Calculated properties

| formula | symmetry | method | result |
|---|---|---|---|
| In2GaAlP4 | Amm2 | HSE | calculated E<sub>g</sub>^dir 1.977 eV |
| Ti4RhCu | Cmmm | GGA-PBEsol | θ<sub>D</sub> from elastic constants 436.2 K |
| AlSi | P2<sub>1</sub>/m | r2SCAN-L | density of states within about 0.2 eV of the Fermi energy 0.317 states/eV per atom; mean Fermi speed 11.22 10⁵ m/s |
| NbMo | Fd-3m | r²SCAN | calculated density 9.426 g/cc; ⟨d<sub>NN</sub>⟩ 2.785 angstrom; length of lattice vector a 6.433 angstrom; average of the 8 shortest interatomic distances from the Nb site 2.785 angstrom |